Simulation summary

Within r2SCAN+U, Cr1 Ga1 O4 Zn1 (Imma) is found to have an electron mass (along c) of 0.34 m_e, an electron mass (along b) of 0.34 m_e and an electron mass (along a) of 0.36 m_e.
Fr2VSe2S (C2/m) was studied in r2SCAN+rVV10, where its electron mass (at 18° from the normal to the ab plane) equals 3.4 m_e, its electron mass (at 18° from a) equals 7.1 m_e and its electron mass (along b) equals 14 m_e.
Within DFT (r2SCAN), Br2 Ca2 Cu3 O4 (I4/mmm) is found to have an electron mass (in the ab plane) of 0.78 m_e and an electron mass (along c) of 28 m_e.
Within DFT (r2SCAN), Ca2CeHfN4 (P2/m) is found to have an electron mass (along b) of 0.40 m_e, an electron mass (at 2° from [101]) of 0.42 m_e and an electron mass (at 2° from [10−1]) of 3.5 m_e.
Fr1 O6 Ta1 Te1 (P312) was studied in DFT (r2SCAN), where its electron mass (in the ab plane) equals 0.49 m_e and its electron mass (along c) equals 4.7 m_e.
Within DFT (r2SCAN), SrWO4 (strontium tungstate) (Cmc21) is found to have an electron mass (along a) of 0.92 m_e, an electron mass (along c) of 1.5 m_e and an electron mass (along b) of 2.1 m_e.
As3 Cd2 I1 (C2/c) was studied in r2SCAN+rVV10, where its electron mass (at 6° from [101]) equals 0.21 m_e, its electron mass (along b) equals 0.25 m_e and its electron mass (at 9° from [10−1]) equals 0.63 m_e.
C11H16Cl4 (P21) was studied in r2SCAN+rVV10, where its electron mass (along b) equals 2.2 m_e and its electron mass (at 10° from [10−1]) equals 7.6 m_e.
C7H9N (Fdd2) was studied in r2SCAN+rVV10, where its electron mass (along c) equals 2.0 m_e, its electron mass (along a) equals 6.8 m_e and its electron mass (along b) equals 19 m_e.
Within DFT (r2SCAN), Cs2 F6 La1 Rb1 (P21/c) is found to have an electron mass (at 4° from the normal to the ab plane) of 0.50 m_e, an electron mass (along b) of 0.51 m_e and an electron mass (at 4° from a) of 0.52 m_e.
B1 Cs1 S4 Th1 (P21/m) was studied in r2SCAN+rVV10, where its electron mass (along b) equals 1.1 m_e, its electron mass (at 20° from a) equals 8.3 m_e and its electron mass (at 2° from [101]) equals 17 m_e.
Ba2YMoO6 (P21/c) was studied in r2SCAN+U, where its electron mass (along b) equals 0.59 m_e, its electron mass (along a) equals 0.60 m_e and its electron mass (normal to the ab plane) equals 6.2 m_e.
KYPaS4 (Imma) was studied in r2SCAN+rVV10, where its electron mass (along a) equals 1.2 m_e, its electron mass (along b) equals 1.8 m_e and its electron mass (along c) equals 4.8 m_e.
Within DFT (r2SCAN), Bi2Ti3(PO4)6 (R3) is found to have an electron mass (in the ab plane) of 24 m_e and an electron mass (along c) of 17 m_e.
Ca2Ta2O7 (calcium pyrotantalate) (Cmcm) was studied in DFT (r2SCAN), where its electron mass (along a) equals 0.38 m_e, its electron mass (along c) equals 1.4 m_e and its electron mass (along b) equals 1.6 m_e.
As1 Cs2 K1 O4 (P21/m) was studied in DFT (r2SCAN), where its electron mass (at 25° from a) equals 0.41 m_e, its electron mass (along b) equals 0.45 m_e and its electron mass (at 13° from [101]) equals 0.46 m_e.
Fe4 Mg1 Ni1 O8 (R3m) was studied in r2SCAN+U, where its electron mass (in the ab plane) equals 1.9 m_e and its electron mass (along c) equals 10 m_e.
Within r2SCAN+rVV10, Au1 Np1 Rb1 Se3 (Cmcm) is found to have an electron mass (along a) of 2.3 m_e and an electron mass (along c) of 5.2 m_e.
Cl1 Gd1 O4 Sb2 (P4/mmm) was studied in DFT (r2SCAN), where its electron mass (in the ab plane) equals 0.27 m_e and its electron mass (along c) equals 0.40 m_e.
Within r2SCAN+U, RbCrMo2O8 (P-3) is found to have an electron mass (in the ab plane) of 1.7 m_e and an electron mass (along c) of 11 m_e.
Within r2SCAN+rVV10, Ba3GeP4 (Pnma) is found to have an electron mass (along b) of 0.25 m_e, an electron mass (along a) of 2.0 m_e and an electron mass (along c) of 2.6 m_e.
Within r2SCAN+U, Fr1 O8 P2 U1 (P-3m1) is found to have an electron mass (in the ab plane) of 2.7 m_e.
Within r2SCAN+rVV10, Ge1 La1 Rb1 Se4 (P21) is found to have an electron mass (along b) of 0.43 m_e, an electron mass (at 6° from a) of 1.3 m_e and an electron mass (at 6° from the normal to the ab plane) of 4.2 m_e.
Within r2SCAN+U, rhombohedral BiFeO3 (R3c) is found to have an electron mass (in the ab plane) of 5.3 m_e and an electron mass (along c) of 4.4 m_e.